crystal	symmetry	method	crystallographic density Dx [g/cm^3]	decomposition energy (negative if stable) [meV atom⁻¹]	cohesive energy (E_coh) [eV per atom]	density of states at the Fermi level [per eV per atom]
W2O5 (tungsten pentoxide)	Cmmm	r²SCAN	8.05	67	6.47	0.16